| Crystal | Space group | Method | Remark | Highest zone-center phonon [cm⁻¹] |
|---|---|---|---|---|
| SnCuY | P6_3mc | hybrid DFT (HSE06) | without LO-TO splitting | 198 |